Relaxed structures from a DFT study of a vacancy of C next to interstitial H in SiC (F-43m); 3C polytype

They can include metastable forms, forms that only their symmetry keeps from distorting, and reference structures, such as a clean host or a free molecule. Many lattices were held, and may come from another functional. Learned potentials proposed many of the starting structures, and made any amorphous part.

A supercell with the defect (44 C, 1 H and 45 Si atoms, charge +3), relaxed in r2SCAN:
90
Lattice="6.535 6.535 -4.3567 -6.535 4.3567 -6.535 -6.535 4.3567 6.535" pbc="T T T"
C -1.083 9.81 -9.788
Si -2.198 10.897 -8.721
C -1.084 7.625 -7.627
C -3.268 9.806 -7.625
C 1.078 9.803 -7.623
Si -4.192 6.702 -6.708
Si -2.154 8.738 -6.553
Si 2.192 8.684 -6.508
Si -4.361 10.898 -6.538
H -5.624 5.319 -5.589
C -1.084 5.445 -5.447
C -3.273 7.617 -5.434
C 1.085 7.62 -5.446
C -5.448 9.806 -5.447
C -1.088 9.803 -5.446
C -3.27 11.978 -5.445
C -5.434 14.167 -5.438
Si -2.153 6.53 -4.362
Si 2.175 6.532 -4.359
Si -4.361 8.734 -4.362
Si 0.001 8.711 -4.353
Si -6.536 10.896 -4.361
Si -2.181 10.888 -4.355
Si -4.365 13.051 -4.356
Si -4.184 4.178 -4.183
Si -6.701 6.691 -4.201
C -1.086 3.265 -3.267
C -7.624 5.433 -3.269
C 1.084 5.448 -3.269
C -3.272 5.459 -3.274
C -5.432 7.613 -3.277
C -1.093 7.621 -3.271
C 3.261 7.624 -3.267
C -7.625 9.798 -3.269
C -3.269 9.797 -3.273
C 1.086 9.801 -3.27
C -5.444 11.976 -3.267
Si -2.153 4.337 -2.154
Si -6.53 4.362 -2.155
Si 2.19 4.383 -2.205
Si -4.36 6.529 -2.155
Si -0.001 6.539 -2.181
Si -8.74 6.552 -2.155
Si -6.548 8.732 -2.156
Si -2.181 8.708 -2.182
Si 2.168 8.714 -2.18
Si -8.692 10.911 -2.201
Si -4.353 10.883 -2.182
Si 0 10.885 -2.184
Si -6.529 13.054 -2.187
C -1.084 1.1 -1.085
C -3.267 3.265 -1.087
C 1.077 3.266 -1.089
C -5.447 5.444 -1.085
C -1.087 5.448 -1.088
C -7.628 7.625 -1.086
C -3.269 7.62 -1.093
C 1.089 7.626 -1.088
C -9.805 9.789 -1.087
C -5.44 9.799 -1.092
C -1.09 9.801 -1.092
C -3.266 11.978 -1.089
Si -2.198 2.168 0.003
Si -4.361 4.353 0.007
Si 0.004 4.378 0.004
Si -6.533 6.535 0.007
Si -2.182 6.537 -0.002
Si -8.692 8.72 0.009
Si -4.356 8.707 0
Si -0.013 8.701 -0.015
Si -6.528 10.889 -0.001
Si -2.188 10.872 -0.012
C -1.089 3.265 1.075
C -7.625 5.442 1.083
C -3.269 5.446 1.084
C -9.804 7.625 1.075
C -5.445 7.623 1.088
C -1.089 7.625 1.089
C -3.268 9.802 1.089
Si -0.093 10.803 2.088
Si -2.206 4.378 2.19
Si -8.687 6.506 2.193
Si -4.36 6.536 2.171
Si -6.527 8.71 2.176
Si -2.188 8.705 2.162
C -3.272 3.268 3.269
C -5.446 5.445 3.262
C -3.267 7.627 3.268
Si -4.369 4.359 4.338
Si -6.53 6.525 4.337

A supercell with the defect (44 C, 1 H and 45 Si atoms, charge +3), relaxed in HSE06:
90
Lattice="6.535 6.535 -4.3567 -6.535 4.3567 -6.535 -6.535 4.3567 6.535" pbc="T T T"
C -1.083 9.81 -9.788
Si -2.198 10.897 -8.722
C -1.085 7.625 -7.626
C -3.268 9.806 -7.625
C 1.077 9.802 -7.623
Si -4.186 6.707 -6.715
Si -2.154 8.738 -6.553
Si 2.192 8.683 -6.508
Si -4.361 10.898 -6.539
H -5.616 5.316 -5.59
C -1.084 5.445 -5.447
C -3.274 7.616 -5.435
C 1.084 7.62 -5.445
C -5.447 9.806 -5.447
C -1.088 9.803 -5.446
C -3.271 11.978 -5.445
C -5.434 14.167 -5.438
Si -2.154 6.53 -4.362
Si 2.175 6.532 -4.359
Si -4.361 8.735 -4.362
Si 0 8.711 -4.353
Si -6.536 10.896 -4.361
Si -2.181 10.888 -4.355
Si -4.365 13.051 -4.356
Si -4.179 4.171 -4.178
Si -6.709 6.698 -4.193
C -1.086 3.265 -3.267
C -7.625 5.432 -3.268
C 1.084 5.448 -3.269
C -3.273 5.458 -3.274
C -5.432 7.613 -3.277
C -1.094 7.621 -3.271
C 3.261 7.624 -3.267
C -7.624 9.797 -3.27
C -3.269 9.797 -3.272
C 1.087 9.801 -3.27
C -5.445 11.976 -3.267
Si -2.153 4.338 -2.154
Si -6.53 4.362 -2.155
Si 2.19 4.384 -2.206
Si -4.361 6.529 -2.155
Si -0.001 6.54 -2.182
Si -8.74 6.551 -2.154
Si -6.547 8.733 -2.155
Si -2.181 8.708 -2.182
Si 2.168 8.714 -2.181
Si -8.692 10.91 -2.202
Si -4.353 10.883 -2.182
Si 0 10.885 -2.184
Si -6.529 13.053 -2.187
C -1.084 1.101 -1.085
C -3.267 3.265 -1.087
C 1.076 3.267 -1.09
C -5.447 5.444 -1.085
C -1.088 5.448 -1.088
C -7.628 7.625 -1.086
C -3.27 7.62 -1.094
C 1.089 7.626 -1.089
C -9.805 9.788 -1.088
C -5.44 9.8 -1.091
C -1.09 9.801 -1.092
C -3.266 11.978 -1.089
Si -2.198 2.168 0.003
Si -4.361 4.353 0.007
Si 0.004 4.379 0.004
Si -6.533 6.535 0.007
Si -2.182 6.538 -0.002
Si -8.692 8.72 0.009
Si -4.356 8.708 0
Si -0.012 8.701 -0.015
Si -6.528 10.889 -0.001
Si -2.187 10.873 -0.012
C -1.089 3.265 1.075
C -7.625 5.442 1.083
C -3.269 5.447 1.083
C -9.804 7.624 1.075
C -5.446 7.624 1.088
C -1.089 7.625 1.089
C -3.268 9.803 1.089
Si -0.094 10.801 2.086
Si -2.207 4.379 2.189
Si -8.686 6.505 2.192
Si -4.36 6.536 2.171
Si -6.527 8.71 2.176
Si -2.188 8.705 2.162
C -3.272 3.268 3.268
C -5.446 5.446 3.262
C -3.267 7.626 3.268
Si -4.369 4.359 4.337
Si -6.531 6.525 4.337

A supercell with the defect (44 C, 1 H and 45 Si atoms, charge +3), relaxed in PBEsol:
90
Lattice="6.535 6.535 -4.3567 -6.535 4.3567 -6.535 -6.535 4.3567 6.535" pbc="T T T"
C -1.087 9.806 -9.785
Si -2.202 10.899 -8.717
C -1.086 7.622 -7.626
C -3.27 9.803 -7.624
C 1.074 9.803 -7.626
Si -4.209 6.686 -6.687
Si -2.158 8.733 -6.552
Si 2.189 8.689 -6.512
Si -4.361 10.896 -6.537
C -1.083 5.443 -5.448
H -5.587 5.51 -5.408
C -3.271 7.618 -5.433
C 1.084 7.62 -5.448
C -5.448 9.805 -5.448
C -1.09 9.801 -5.446
C -3.267 11.978 -5.449
C -5.43 14.167 -5.438
Si -2.152 6.53 -4.362
Si 2.173 6.532 -4.359
Si -4.36 8.733 -4.36
Si 0 8.71 -4.355
Si -6.538 10.891 -4.36
Si -2.181 10.888 -4.357
Si -4.361 13.046 -4.357
Si -6.645 6.639 -4.254
Si -4.198 4.196 -4.196
C -1.088 3.266 -3.269
C -7.62 5.429 -3.274
C 1.084 5.446 -3.268
C -3.269 5.461 -3.272
C -5.429 7.612 -3.279
C -1.092 7.621 -3.271
C 3.259 7.623 -3.269
C -7.625 9.793 -3.269
C -3.268 9.798 -3.272
C 1.085 9.801 -3.271
C -5.444 11.973 -3.269
Si -2.157 4.339 -2.158
Si -6.533 4.36 -2.157
Si 2.188 4.378 -2.2
Si -8.728 6.547 -2.166
Si -4.36 6.531 -2.156
Si -0.002 6.538 -2.182
Si -6.542 8.721 -2.166
Si -2.181 8.707 -2.184
Si 2.169 8.715 -2.182
Si -8.695 10.905 -2.197
Si -4.354 10.88 -2.183
Si -0.001 10.887 -2.187
Si -6.527 13.048 -2.185
C -1.087 1.104 -1.087
C -3.269 3.266 -1.089
C 1.073 3.264 -1.089
C -5.447 5.443 -1.086
C -1.089 5.449 -1.09
C -7.624 7.621 -1.091
C -3.268 7.621 -1.092
C 1.09 7.626 -1.089
C -9.809 9.782 -1.084
C -5.44 9.797 -1.095
C -1.09 9.801 -1.094
C -3.269 11.981 -1.091
Si -2.201 2.173 0.005
Si -4.361 4.354 0.005
Si 0 4.377 0.002
Si -6.532 6.534 0.004
Si -2.183 6.534 -0.003
Si -8.689 8.716 0.004
Si -4.358 8.706 -0.002
Si -0.018 8.695 -0.02
Si -6.528 10.886 -0.004
Si -2.195 10.87 -0.019
C -1.085 3.26 1.072
C -7.627 5.444 1.082
C -3.266 5.442 1.084
C -9.807 7.627 1.069
C -5.444 7.621 1.088
C -1.09 7.622 1.089
C -3.27 9.802 1.089
Si -0.138 10.761 2.047
Si -2.196 4.367 2.185
Si -8.691 6.511 2.19
Si -4.357 6.532 2.169
Si -6.527 8.709 2.175
Si -2.196 8.697 2.159
C -3.27 3.265 3.265
C -5.446 5.444 3.26
C -3.269 7.622 3.271
Si -4.365 4.359 4.332
Si -6.529 6.527 4.333

A supercell with the defect (44 C, 1 H and 45 Si atoms, charge +3), relaxed in RPBE:
90
Lattice="6.535 6.535 -4.3567 -6.535 4.3567 -6.535 -6.535 4.3567 6.535" pbc="T T T"
C -1.082 9.811 -9.785
Si -2.201 10.896 -8.72
C -1.086 7.623 -7.626
C -3.27 9.804 -7.624
C 1.073 9.803 -7.625
Si -4.203 6.69 -6.696
Si -2.158 8.733 -6.552
Si 2.191 8.688 -6.512
Si -4.362 10.898 -6.538
H -5.604 5.354 -5.557
C -1.083 5.444 -5.447
C -3.274 7.615 -5.431
C 1.084 7.621 -5.447
C -5.448 9.806 -5.447
C -1.09 9.801 -5.445
C -3.268 11.977 -5.447
C -5.432 14.169 -5.436
Si -2.152 6.531 -4.362
Si 2.174 6.532 -4.358
Si -4.361 8.735 -4.362
Si 0 8.71 -4.354
Si -6.537 10.895 -4.359
Si -2.18 10.888 -4.355
Si -4.363 13.049 -4.357
Si -4.196 4.19 -4.196
Si -6.685 6.675 -4.217
C -1.088 3.267 -3.269
C -7.622 5.428 -3.271
C 1.084 5.447 -3.267
C -3.273 5.462 -3.275
C -5.428 7.611 -3.279
C -1.092 7.622 -3.271
C 3.259 7.624 -3.267
C -7.625 9.796 -3.269
C -3.268 9.798 -3.272
C 1.086 9.801 -3.27
C -5.444 11.975 -3.267
Si -2.158 4.339 -2.158
Si -6.531 4.36 -2.155
Si 2.189 4.379 -2.201
Si -8.735 6.55 -2.159
Si -4.36 6.53 -2.154
Si -0.001 6.54 -2.181
Si -6.546 8.727 -2.16
Si -2.18 8.709 -2.182
Si 2.168 8.715 -2.181
Si -8.695 10.908 -2.198
Si -4.353 10.883 -2.181
Si -0.001 10.887 -2.184
Si -6.529 13.051 -2.186
C -1.083 1.104 -1.083
C -3.269 3.266 -1.088
C 1.073 3.265 -1.088
C -5.447 5.444 -1.085
C -1.089 5.45 -1.09
C -7.625 7.622 -1.088
C -3.268 7.621 -1.092
C 1.088 7.628 -1.087
C -9.807 9.784 -1.086
C -5.439 9.798 -1.093
C -1.089 9.802 -1.091
C -3.266 11.979 -1.089
Si -2.2 2.17 0.003
Si -4.361 4.354 0.006
Si 0.002 4.379 0.002
Si -6.532 6.535 0.007
Si -2.181 6.538 -0.001
Si -8.69 8.718 0.006
Si -4.356 8.708 0
Si -0.014 8.703 -0.013
Si -6.528 10.887 -0.003
Si -2.187 10.874 -0.011
C -1.088 3.263 1.071
C -7.626 5.444 1.083
C -3.267 5.445 1.083
C -9.806 7.626 1.071
C -5.444 7.623 1.088
C -1.089 7.625 1.091
C -3.268 9.804 1.09
Si -0.094 10.803 2.088
Si -2.202 4.374 2.188
Si -8.69 6.51 2.192
Si -4.357 6.535 2.171
Si -6.527 8.71 2.176
Si -2.188 8.706 2.163
C -3.271 3.266 3.267
C -5.446 5.446 3.261
C -3.267 7.626 3.269
Si -4.367 4.358 4.335
Si -6.531 6.527 4.335
